Task: estimate the DFT (r2SCAN) result for the scandium zirconium nitride ScZr2N3 (P-3m1).
Answer: mean atomic volume 11.8 A^3/atom

Task: estimate the DFT (r2SCAN) result for WPtNi2 (I-4m2).
Answer: unit-cell parameter a 3.653 Å, c 7.703 Å, density 16.03 g cm⁻³, average nearest-neighbor distance 2.583 Å and shortest nearest-neighbor distance 2.583 Å

Q: What does optB88-vdW give for a (100)-oriented intermetallic LaIrSn3 surface (I4mm) (11.9 Å film)?
A: The work function φ is 4.09 eV.

Task: estimate the PET-OMat-S (machine-learned potential) result for a (11-20)-oriented La3GeS2 surface (P-3m1) (4.2 Å film).
Answer: surface energy per unit area 0.87 J m⁻²

Task: estimate the DFT (PBEsol) result for Fe5Si (P4/mmm) (remark: doubtful: it relaxed to a cell whose proportions differ from the given one's by over 8%).
Answer: net magnetic moment μ 1.48 μ_B/atom

Task: estimate the N12 result for a sheet of WOF3.
Answer: work function φ 5.77 eV

Q: What does OFR2 give for a neutral Ta vacancy in Ti2TaC2N (P-3m1) (24-atom cell, from the pure elements) (remark: doubtful: it includes the strain energy of another functional's geometry)?
A: The formation energy E_f is 5.39 eV.

Q: What does PET-OMAD-S+D3(BJ) (machine-learned potential) give for CuAg3Cd2Si2S4Te4 (C2)?
A: The transverse acoustic velocity v_T in polycrystalline form is 1.694 km/s and the Debye characteristic temperature from elastic data is 197.2 K.

Q: What does hybrid DFT (HSE06) give for ilmenite-type ZnSiO3 (R-3)?
A: The computed widest band gap in the vicinity of the Fermi level is 5.929 eV and the computed electronic gap between occupied and empty levels is 5.929 eV.

Task: estimate the r2SCAN+D3(BJ) result for a neutral Ga antisite on the Se site (site 3 of 3) in ordered GaSe0.75S0.25 (P-6m2) (48-atom cell) (remark: doubtful: the moment doesn't fit the electron count, so bands are partly filled on this k-mesh).
Answer: total spin moment m_s of the cell 0.750 μB and largest single-site spin moment (m_max) 0.111 μB

Q: What does DFT (r2SCAN) give for the (11-20) surface of CsRhSe2 (R3m) (7.8 Å film)?
A: The VBM depth below vacuum is 3.20 eV.

Task: estimate the DFT (r2SCAN) result for Te substituting for Cu in delafossite LaCuO2 (12.5% Te).
Answer: unit-cell parameter a 3.859 Å, c 17.12 Å, average bond length at the dopant site (2 nearest neighbors) 2.146 Å and volume change per atom 1.744 %

Q: What does DFT (r2SCAN) give for P substituting for Te in RhGeTe (Pbca) (1 in 8) (remark: doubtful)?
A: The substitution energy is 1.02 eV.

Q: What does MACE-MPA-0 (machine-learned potential) give for the silver bismuth zirconium sulfide Ag3Bi3ZrS8 (R-3m)?
A: The mean atomic volume is 23.7 A^3/atom.

Q: What does r2SCAN+rVV10 give for vanadium substituting for Ir in strontium iridium oxide Sr4IrO6 (R-3c) (1 in 4)?
A: The total spin moment m_s of the cell is 2 μB and the largest single-site spin moment (m_max) is 0.457 μB.

Task: estimate the DFT (PBEsol) result for intermetallic CaSn2Bi2 (Cmcm) (remark: without LO-TO splitting).
Answer: top zone-centre optical mode 157 cm^-1

Q: What does DFT (r2SCAN) give for a (11-20)-oriented Cd3Zn2SSe4 surface (R3m) (8.3 Å film)?
A: The VBM depth below vacuum is 6.04 eV.

Q: What does hybrid DFT (HSE06) give for TiMoSiGe (Pmm2)?
A: The electronic density of states near the Fermi level (within about 0.4 eV) is 0.431 states/eV per atom.

Task: estimate the DFT (PBEsol) result for Fe substituting for Ge in α-GeTe (R3m) (6.25% Fe) (remark: doubtful).
Answer: computed widest band gap in the vicinity of the Fermi level 0.227 eV
In experiments on undoped GeTe (R3m), the optical gap is 0.8 eV (crystalline, approximate absorption edge, probably Burstein-shifted above the true gap).

Task: estimate the DFT (LDA) result for K3ScTa2O9 (P-3m1).
Answer: electronic density of states near the Fermi level (within about 0.4 eV) 0.535 states/eV per atom

Task: estimate the hybrid DFT (HSE06) result for Cl substituting for O in cesium iridium oxide Cs3IrO4 (I4/mmm) (1 in 16).
Answer: substitution energy -0.57 eV

Q: What does DFT (LDA) give for neutral interstitial H in 1T-CrTe2 (P-3m1) (27-atom cell)?
A: The electronic density of states near the Fermi level (within about 0.4 eV) is 0.503 states/eV per atom, the spin polarisation near the Fermi level is 47.06 % and the largest single-site spin moment (m_max) is 3.085 μB.

Q: What does hybrid DFT (HSE06) give for Y substituting for Bi (site 2 of 2) in GeBi4Te7 (P-3m1) (1 in 16)?
A: The computed widest band gap in the vicinity of the Fermi level is 1.113 eV and the computed electronic gap between occupied and empty levels is 1.113 eV.
As measured, undoped GeBi4Te7 (P-3m1) has a band gap of 0.21 eV (electrical resistivity).

Q: What does DFT (r2SCAN) give for a neutral Pt antisite on the Ir site in intermetallic Ir2Co2PtAl5 (C2/m) (30-atom cell)?
A: The average outward relaxation of the first-neighbor shell around the defect is 0.015 Å and the max. displacement of host atoms is 0.046 Å.